RhSr<sub>5</sub> (Pnma)
functional: r²SCAN
volume: 43.5 Å³/atom

Ga<sub>5</sub>Pd<sub>5</sub>Y<sub>2</sub> (Pmmm)
functional: r²SCAN
mean Bader charge (Y): 1.77 e
mean Bader charge (Pd): -0.78 e
mean Bader charge (Ga): 0.08 e

TaPtS5 (Cmcm)
functional: HSE
calculated band gap with spin-orbit coupling: 0.00 eV

Pt2VGe (Pmma)
functional: r²SCAN
sizes of spin moments (with spin-orbit coupling, V): 1.42 μB